Task: estimate the GW (G0W0@r2SCAN) result for Ba3TiSn2O9 (space group P-3m1).
Answer: calculated band gap Eg 4.68 eV

Task: estimate the r²SCAN result for BaAu4Al8Si (space group P4mm, No. 99).
Answer: density of electronic states at εF 0.26 per eV per atom

Q: What does r²SCAN give for Mg2In12Sn5 (space group C2/m, No. 12)?
A: The In-5s N(EF) per eV per In atom is 0.10, the In-5p N(EF) per eV per In atom is 0.34, the Sn-5s N(EF) per eV per Sn atom is 0.074 and the Sn-5p N(EF) per eV per Sn atom is 0.43.

Task: estimate the r²SCAN result for SrCaLa2Pt (space group P4/mmm, No. 123).
Answer: number of electrons in occupied 5d states per La atom 2.3, centre of gravity of the occupied La 5d states with respect to the Fermi energy -1.56 eV, number of electrons in occupied 4f states per La atom 0.1, centre of gravity of the occupied La 4f states with respect to the Fermi energy -2.25 eV, number of electrons in occupied 5d states per Pt atom 8.9 and centre of gravity of the occupied Pt 5d states with respect to the Fermi energy -3.97 eV